Task: estimate the SCAN result for SrCaCrReO6 (space group No. 216) (remark: doubtful: it includes the strain energy of another functional's geometry).
Answer: mixing energy relative to Sr2CrReO6 and Ca2CrReO6 in the Fm-3m structure 2.583 meV per atom